compound, symmetry, theory, remark, result
In2AsSb, #129, HSE06, doubtful: it includes the strain energy of another functional's geometry, energy of formation -0.02 eV per atom
TiCoAl, #194, LDA, "doubtful: the average over energy may be far from the value at the Fermi level itself, and can even change the other way", density of states within about 0.4 eV of the Fermi level 0.391 states/eV per atom